DFT results

| Formula | Space group | Method | Remark | Static dielectric constant |
|---|---|---|---|---|
| Zn4SnSiO8 | F-43m | r2SCAN | - | 14.3 |
| B₂NP | P3m1 | PBE | doubtful | 9.8 |